Computed values

- a regular Si-Si bond near the interface of nitrided SiO2 on Si(001), 1.2 Å into the Si from interface 1, total charge 0, reaction: Si-Si + HCl → Si-Cl + H-Si: r²SCAN+rVV10 (remark: one path at one site in one model; a route with other bond changes is lower; more than one step, with one saddle converged; not checked against measurements) transition-state energy relative to the isolated neutral site and gas-phase HCl 1.18 eV
- an O vacancy near the interface of HfO2/SiO2 on Si0.75Ge0.25(001) strained to Si, 0.3 Å into the Si0.75Ge0.25 from interface 1, the upper (001) face of Si0.75Ge0.25 against SiO2, total charge 0, reaction: among the atoms of Si-Si + HCl, a step that breaks Si-Si and O-H and forms Si-H and Si-H: r²SCAN+rVV10 (remark: one path at one site in one model; a more direct path may be much lower; not checked against measurements) transition-state energy relative to the isolated neutral site and gas-phase HCl 0.50 eV